{"compound": "Ag1 F4 Ni1", "space_group": "#65", "method": "r2SCAN meta-GGA", "lowest optical phonon at the zone centre (negative if imaginary) [cm⁻¹]": 19.27}
{"compound": "CrSn2", "space_group": "P6222", "method": "PET-OMat-S (machine-learned potential)", "lowest optical phonon at the zone centre (negative if imaginary) [cm⁻¹]": -44.51}